Calculated properties

According to RPBE on rescaled r2SCAN geometries, an unsupported 0.41-nm-thick nanosheet with (10-11) faces, made of VSi2 (P6222) (9 atomic layers, both faces Si-terminated and cut 0.60 Å above the next Si layer, 300 K, current along [11-2-3]) (remark: not checked against measurements) has a ballistic-limit G/W of 1.17 G₀/nm, a ballistic conductance normalised to cross-sectional area of 0.219 ×10¹⁵ S/m², a bulk-normalized ballistic conductance per area of 0.489, a bulk-normalized conductivity (CRTA, same τ as bulk) of 0.229 and a majority-spin fraction of the ballistic conductance of 45 %.